{"compound": "ErCo2In", "space_group": "No. 51", "method": "r²SCAN, harmonic", "max. phonon frequency at q = 0 (r2SCAN, without NAC) [cm⁻¹]": 274, "r²SCAN maximum phonon frequency ω_max [cm⁻¹]": 282}